Computed values

At the r2SCAN on r2SCAN+rVV10 geometries level, a surface O atom (bonded to 3 Mo, and to Mo of the adsorbate; 0.1 Å above the adsorbate-free surface's top heavy atom) beside reacted Mo(CO)6 (split into C5MoO5 (on Mo and O) and CO (on Mo)) on Mo(110)-(2×1) with 0.5 ML of O in threefold hollow sites (coverage 0.89 per nm²) (remark: other products may be lower) shows a Bader charge of O (ground state) of -1.14 e and a Bader charge of O (with the core hole, counting its charge) of -0.79 e.
According to DD-PBE0 on HSE06 geometries, N on O's site next to a vacancy of O in HfSiO4 (space group I41/amd) (charge +2, spin 1/2, about Cs symmetry, nucleus: Hf with 6 O at 2.04 to 2.32 Å and 1 N at 2.20 Å, 2.2 Å from the atom with the most spin) (remark: the isotropic part lacks core polarization) has an isotropic ¹⁷⁷Hf hyperfine coupling a of -24.8 MHz and an axial ¹⁷⁷Hf hyperfine coupling b (A∥ = a + 2b) of -1.35 MHz.
According to RPBE ΔSCF on r2SCAN+rVV10 geometries, a surface Co atom (bonded to 7 Si, and to Si of the adsorbate; 0.6 Å below the adsorbate-free surface's top heavy atom) beside intact adsorbed Si(OEt)4 on pristine CoSi2(111) terminated by a complete Si–Co–Si triple layer (coverage 0.91 per nm²) (remark: its lab check passed, but had no case like this) has a core-level Co 2p3/2 binding-energy shift (relative to the substrate's own line) of 0.30 eV.
At the PBE0-D3(BJ)//ωB97X-D3(BJ) level, gaseous Mo(OH)3⁻ (triplet, anion of: trihydroxomolybdenum) (remark: the singlet is spin-contaminated, so the true gap is probably about twice this) shows an electronic energy of the singlet relative to the triplet of 0.49 eV.
According to DFT (LDA), the Sr3Ti2O7 member of the Ruddlesden-Popper homologous series ((001) film at +3% biaxial strain, space group Cmc21, the ideal Ruddlesden-Popper cell's axes a ≤ b) (remark: the same calculation in PBEsol on the r2SCAN+rVV10 structure missed its lab check) has an optical permittivity along a of 5.18, an optical permittivity along b of 5.18 and an optical permittivity along c of 5.19.
According to PBE0-D3(BJ), gaseous AgCl(OH2) has a Ag-Cl distance (centre to ligand) of 2.271 Å, a Ag-O distance (centre to ligand) of 2.218 Å, an intrinsic atomic orbital charge on the central Ag of 0.55 e and a Bader charge on the central Ag of 0.51 e.
At the r2SCAN+rVV10 level, antimony-doped ZrO2, antipolar orthorhombic phase (Pbca), 12.5% of cation sites doped, 3.12% of oxygen sites vacant as compensation (stress-free, one quasi-random Zr28Sb4O62 cell) (remark: not checked against measurements) shows a calculated band gap (counting any defect levels) of 2.35 eV.
At the PBE0-D3(BJ)//ωB97X-D3(BJ) level, the gas-phase dissociative electron attachment e⁻ + MoCp2(NH2) → MoCp2⁻ + NH2 (remark: not checked against measurements) shows a thermochemical threshold energy at 0 K of 1.76 eV.
At the HSE06 on r2SCAN geometries level, a Ga atom (bonded to 5 O; to 4 O without the defect; 2.49 Å from the defect) at interstitial H (charge +1; as a hydroxyl; nearest metals Ga at 2.4 Å, Ga at 2.5 Å, Ga at 2.5 Å, Ga at 2.7 Å and Ga at 2.8 Å) in Ga2O3 (amorphous) (remark: such values missed their lab check; a learned potential made the glass) shows a quadrupole coupling C_Q of ⁷¹Ga of -20.0 MHz.
According to RPBE on rescaled r2SCAN geometries, F trapped at a vacancy of N in TaN (space group P-62m) (F next to 5 Ta) (remark: not checked against measurements) has a binding energy of interstitial F to the vacancy (positive if they attract, without zero-point energy) of 0.25 eV and a binding energy of interstitial F to the vacancy (positive if they attract, with zero-point energy from r2SCAN) of 0.30 eV.
At the ωB97M-V//ωB97X-D3(BJ) level, the electron-induced cleavage of a free C2F5CH2OH molecule into neutral CF3CF2CH2, the OH⁺ fragment ion and 2 outgoing electrons (parent molecule: 2,2,3,3,3-pentafluoro-1-propanol) shows a thermochemical threshold energy at 0 K of 16.97 eV.
At the ωB97M-V//ωB97X-D3(BJ) level, the gas-phase dissociative ionization e⁻ + InCpMe → InMe⁺ + Cp + 2 e⁻ (remark: not checked against measurements) shows a thermochemical threshold energy at 0 K of 8.56 eV.
At the RPBE//r2SCAN+rVV10 level, the reaction MoO2Cl2 → MoO2Cl* + Cl* on Ru(0001) slab carrying a complete H adlayer in the fcc hollows (1.01 nm² cell) (remark: r2SCAN+rVV10 missed its lab check on barriers; a lower path may exist) shows an activation barrier (from the adsorbed state) of 1.61 eV and a transition-state energy (relative to the separated reactants) of 1.88 eV.
At the r2SCAN-D4//ωB97X-D3(BJ) level, the gas-phase ion-pair formation e⁻ + Zn(MeCp)2 → Zn(MeCp)⁺ + MeCp⁻ + e⁻ (remark: not checked against measurements) shows a thermochemical threshold energy at 0 K of 8.43 eV.
At the DD-r2SCAN level, the complex formed by substitutional fluorine on the oxygen site and substitutional fluorine on the oxygen site in bixbyite Y2O3 (in its lowest form at each charge) (remark: the pair may not be bound; its two charges lie on unlike sites or axes; not checked against measurements) shows a transition level above valence band (+2/0) of 5.43 eV, a pressure coefficient of the transition level's height above the valence band (+2/0) of 8 meV/GPa and a pressure coefficient of the transition level's depth below the conduction band (+2/0) of 21 meV/GPa.
At the DFT-r2SCAN level, wurtzite Ga0.75Sc0.25N with Y on 2.08% of the cation sites (stress-free, one quasi-random Ga35Sc12YN48 cell, uniform polarization reversal through the layered hexagonal structure) shows a spontaneous polarization (half the charge switched along c) of 119.7 μC/cm².
At the transition-state theory on r2SCAN+rVV10 level, the reaction Si2H6(g) → Si2H5* + H* (dissociative adsorption; Si2H5 goes to the Ge atom and H to the Ga atom) at the two atoms of one dimer (bare Ge and bare Ga) on bare germanium (001) wafer surface, 2×1 reconstructed (2.56 nm² cell) (remark: this method missed its lab check on barriers) shows a log10 of the rate of crossing the barrier in s⁻¹ (from the gas at 1 Torr, per free site, 300 °C) of 0.4, a log10 of the rate of crossing the barrier in s⁻¹ (from the gas at 1 Torr, per free site, 400 °C) of 0.6, a log10 of the rate of crossing the barrier in s⁻¹ (from the gas at 1 Torr, per free site, 500 °C) of 0.8, a log10 of the rate constant of crossing the barrier in s⁻¹ (from the adsorbed state, 300 °C) of 6.5, a log10 of the rate constant of crossing the barrier in s⁻¹ (from the adsorbed state, 400 °C) of 7.3 and a log10 of the rate constant of crossing the barrier in s⁻¹ (from the adsorbed state, 500 °C) of 8.0.
At the DFT-HSE06 level, single hydrogen atom at an oxygen vacancy site in amorphous In-Ga-Zn oxide, cation ratio In:Ga:Zn = 4:1:1 (17 sampled sites that can trap electrons, Fermi level at the conduction band minimum) (remark: a learned potential made the glass; not checked against measurements) shows a share of sites whose stable charge is +1 of 100 %.
According to DFT-HSE06, polar orthorhombic ZrO2 (space group Pca2_1) with 12.5% of the cations replaced by Y and 6.25% by Mo (stress-free, one quasi-random Zr26Y4Mo2O64 cell, single domain, axis 1 the long one and 3 along the polarization as counted from fluorite) (remark: not checked against measurements) has an elastic constant C44 of 70 GPa, an elastic constant C55 of 46 GPa and an elastic constant C66 of 90 GPa.
At the harmonic transition-state theory on optB88-vdW//rev-vdW-DF2 level, H atom transfer from adsorbed AlH2 to the Al-terminated Al3Ta(110) surface, leaving AlH* (remark: the same calculation in rev-vdW-DF2 missed its lab check on barriers; the saddle has no imaginary mode on a rigid slab) shows a log10 of the forward rate constant in s⁻¹ (200 °C) of 6.7, a log10 of the forward rate constant in s⁻¹ (300 °C) of 7.9 and a log10 of the forward rate constant in s⁻¹ (400 °C) of 8.7.
According to r2SCAN on HSE06 geometries, iron in an interstitial position in 4H-SiC (4H polytype, charge -1, spin 1/2, about C1 symmetry, nucleus: Si with 4 C at 1.87 to 1.95 Å and 1 Fe at 2.25 Å, 2.25 Å from the atom with the most spin) has a net spin on the atom (in its Voronoi cell) of -0.006 electrons.
According to ωB97X-D3(BJ), gaseous Ti(O)H⁺ (singlet, cation of: hydridooxotitanium) has a Hirshfeld charge on the Ti atom of 1.28 e, a Hirshfeld charge on the O atom of -0.22 e and a Hirshfeld charge on the H atom of -0.06 e.
According to ωB97M-V//ωB97X-D3(BJ), the gas-phase reaction Hf(CH3O)(MeCp)2(CH3) + HOSiH2OSiH2OH → Hf(OSiH2OSiH2OH)(MeCp)2(CH3) + CH3OH (second reactant: a molecular model of a pair of neighbouring silanols; surface modeled: silica) (remark: not checked against measurements; a proton relay through the neighboring OH wasn't searched, and can be far lower) has an activation enthalpy at 298 K (from separated reactants, singlet path) of -28.1 kJ/mol.
According to HSE06 on r2SCAN+rVV10 geometries, wurtzite Al0.75Sc0.25N with 16.7% Y on the cation sublattice (stress-free, one quasi-random Al28Sc12Y8N48 cell, uniform polarization reversal through the layered hexagonal structure) has a calculated band gap (at the transition state) of 2.52 eV.
According to r2SCAN on r2SCAN+rVV10 geometries, an O atom (bonded to 2 Ge of the surface) of reacted N2O (split into N2 (with no bond to the surface) and O (on Ge)) on unpassivated germanium (100) in the p(2×2) tilted-dimer structure (coverage 0.78 per nm²) (remark: other products may be lower) has a Bader charge of O (ground state) of -1.24 e, a Bader charge of O (with the core hole, counting its charge) of -0.78 e and an adsorbate's gain of Bader electrons with the core hole (which overstates the charge transfer) of 0.52.
According to r2SCAN + T-matrix and Boltzmann transport, Fe on In's site in ZnInGaO4 (space group R3m) (ordered model, neutral, 5 unpaired electrons, 1e20 defects/cm³, 300 K, relaxation-time approximation) (remark: this method missed its lab check; leaves out scattering by the defect's spin or reorientation; the real, disordered material conducts heat much less well) has a phonon frequency (below which 50% of the heat is carried) of 1.7 THz and a phonon mean free path (below which 50% of the heat is carried) of 190 nm.
According to LAK on r2SCAN geometries, SiGe (F-43m) at a substitutional B doping level of 3.7×10²⁰ cm⁻³ (Si-site dopant fraction x = 1.56%) (ordered alloy, periodic array of neutral dopants, at the undoped r2SCAN lattice, no spin-orbit coupling) (remark: not checked against measurements) has a shift of the valence band edge on doping (aligned at the host's cores) of 0.044 eV, a spectral weight kept by the valence band edge of 99 %, a share of the valence band edge on B of 1.1 %, a shift of the conduction band edge on doping (aligned at the host's cores) of 0.032 eV, a spectral weight kept by the conduction band edge of 100 % and a share of the conduction band edge on B of 0.3 %.
According to rev-vdW-DF2//r2SCAN+rVV10, HfI4 adsorbed on a full inhibitor layer of 3-hexyne (bound by hexyne → C6H9* + ½ H2; 3.4 per nm²), less one molecule per cell, on clean (110) facet of W (1.48 nm² cell) (remark: not checked against measurements) has a molecular adsorption energy (negative if bound) of -0.74 eV.
According to one-shot HSE06 on r2SCAN+rVV10 orbitals and geometries, a free-standing (001) film of 6 cation layers cut from θ (C2/m) Al2O3 (indexed on a 11.8 × 2.9 × 5.6 Å cell, 2×1 cell, with 2 × (O replaced by 2 F) on each face per 34 Å² cell) (remark: not checked against measurements; the k-mesh can miss a band edge) has an electron affinity (from the bulk band edge, mean of both faces) of 4.42 eV.
At the LAK on r2SCAN geometries level, an O atom (bonded to 3 Ga; 2.71 Å from the defect) at an O vacancy holding one H (charge -1; as H on metal; the missing O was bonded to 2 Ga and 1 Zn; nearest metals Zn at 1.6 Å, Ga at 1.8 Å, Zn at 3.0 Å, Ga at 3.2 Å and Zn at 3.3 Å) in gallium zinc oxide (amorphous, 1 Ga per 2 Zn) (remark: such values missed their lab check; a learned potential made the glass; metals trap two of the electrons, and in HSE06 such forms are almost never as stable as charge +1) shows a quadrupole coupling C_Q of ¹⁷O of 4.60 MHz.
According to DFT-HSE06, Mo on Hf's site in monoclinic HfO2 (space group P21/c) (charge -3, spin 1/2, about C1 symmetry) (remark: this charge is never the stable one) has a net spin on all the Hf atoms of -0.12 electrons, a net spin on all the Mo atoms of 1.00 electrons and a net spin on all the O atoms of 0.12 electrons.
According to harmonic transition-state theory on optB88-vdW//rev-vdW-DF2, the reaction MoF* → Mo* + F* on Mo/N-terminated β-Mo2N(001) (remark: the same calculation in rev-vdW-DF2 missed its lab check on barriers) has a log10 of the forward rate constant in s⁻¹ (200 °C) of 1.5, a log10 of the forward rate constant in s⁻¹ (300 °C) of 3.4, a log10 of the forward rate constant in s⁻¹ (400 °C) of 4.7 and a log10 of the backward rate constant in s⁻¹ (300 °C, per site at unit coverages) of 9.3.